Calculated properties

layered hexagonal (held flat) AlN with Mg on 12.5% of the cation sites and Zr on 12.5% of the cation sites, with the dopants confined to every second basal plane, unstrained Al36Mg6Zr6N48 supercell; DFT (LDA) (remark: not checked against measurements); cell parameter a 3.371 angstrom; unit-cell edge c 4.232 angstrom
layered hexagonal (held flat) BeO with Zn on 33.3% of the cation sites, stress-free, one quasi-random Be32Zn16O48 cell; DFT-PBEsol (remark: not checked against measurements); cell parameter a 2.908 angstrom; unit-cell edge c 4.917 angstrom
cation-anion co-doped bulk Al0.67Sc0.33N in the graphite-like hexagonal phase (sheets held planar, Zn replacing 8.33% of cations and O replacing 8.33% of anions), zero pressure, one Al28Sc16Zn4N44O4 SQS; r2SCAN+rVV10 (remark: not checked against measurements); cell parameter a 3.427 angstrom; unit-cell edge c 4.339 angstrom
zinc blende AlN with Sr on 25% of the cation sites and Ge on 25% of the cation sites, stress-free, one quasi-random Al24Sr12Ge12N48 cell; DFT-r2SCAN (remark: not checked against measurements); cell parameter a 4.683 angstrom
a (100) superlattice of rutile TiO2 and HfO2, 7 and 1 cation planes in turn, stress-free, space group P2, the ideal rutile cell's axes; DFT-PBEsol (remark: not checked against measurements; the rutile cell can't hold a distortion that may lower it); lattice parameter along the a axis 4.623 angstrom; unit-cell dimension b 4.617 angstrom; cell parameter along the c axis 2.986 angstrom; V/Z 31.87 Å^3; greatest deviation of any interaxial angle from 90° 0.1 °
BaTiO3–BaSnO3 perovskite superlattice with (001) orientation, 3 and 1 cation planes in turn, stress-free, space group Amm2, pseudocubic axes a ≤ b; DFT-PBEsol (remark: not checked against measurements); lattice parameter along the a axis 4.057 angstrom; unit-cell dimension b 4.057 angstrom; cell parameter along the c axis 3.979 angstrom; V/Z 65.48 Å^3; average inter-octahedral bond angle at the shared anions 173.4 °; greatest deviation of any interaxial angle from 90° 0.3 °
sphalerite-structure GaN:(Mg,Sn) with 12.5 at.% Mg and 12.5 at.% Sn relative to all cations, zero pressure, one Ga36Mg6Sn6N48 SQS; r2SCAN+rVV10 (remark: not checked against measurements); cell parameter a 4.568 angstrom
perovskite CaTiO3 with 1 Ca replaced by Zn in a supercell of 8 formula units, zero-stress geometry, space group Pm, pseudocubic axes labelled so that a ≤ b ≤ c; DFT (LDA) (remark: not checked against measurements); lattice parameter along the a axis 3.747 angstrom; unit-cell dimension b 3.756 angstrom; cell parameter along the c axis 3.791 angstrom; V/Z 53.34 Å^3
TiRuP (P-62m, No. 189); RPBE (remark: the lattice has imaginary phonons at 295 K in one or more functionals); unit-cell edge length a 6.293 angstrom; unit-cell edge length c 3.6902 angstrom; vs lab value: a = 6.325, c = 3.542 Å (ordered Fe2P type)
layered hexagonal (held flat) Al0.75Sc0.25N with Zr on 6.25% of the cation sites and compensating vacancies on 2.08% of the cation sites, clamped to the wurtzite phase's (0001) plane at -3% biaxial strain, one quasi-random Al32Sc12Zr3N48 cell; DFT-PBEsol (remark: not checked against measurements); cell parameter a 3.185 angstrom; unit-cell edge c 4.650 angstrom
sphalerite-structure GaN:(Zn,Sn) with 8.33 at.% Zn and 8.33 at.% Sn relative to all cations, zero pressure, one Ga40Zn4Sn4N48 SQS; DFT-r2SCAN (remark: not checked against measurements); cell parameter a 4.544 angstrom
AlN with dual cation substitution by Li (4.17%) and P (4.17%) in the layered-hexagonal (h-BN-type) phase, layers held planar, zero pressure, one Al44Li2P2N48 SQS; DFT (LDA) (remark: not checked against measurements); cell parameter a 3.269 angstrom; unit-cell edge c 4.097 angstrom
Sr/Si co-doped rocksalt GaN with 4.17% Sr and 4.17% Si on the cation sites, zero pressure, one Ga44Sr2Si2N48 SQS; r2SCAN+rVV10 (remark: not checked against measurements); cell parameter a 4.255 angstrom
layered hexagonal (held flat) AlN with Mg on 12.5% of the cation sites and compensating vacancies on 4.17% of the N sites, stress-free, one quasi-random Al42Mg6N46 cell; DFT-r2SCAN (remark: not checked against measurements); cell parameter a 3.337 angstrom; unit-cell edge c 4.156 angstrom
manganese-doped ZnO, rocksalt phase, doping level 33.3% of cation sites, zero pressure, one Zn32Mn16O48 SQS; DFT-r2SCAN (remark: not checked against measurements); cell parameter a 4.326 angstrom
zinc blende Al0.67Sc0.33N with Zn on 2.08% of the cation sites and Ti on 2.08% of the cation sites, stress-free, one quasi-random Al30Sc16TiZnN48 cell; DFT (LDA) (remark: not checked against measurements); cell parameter a 4.503 angstrom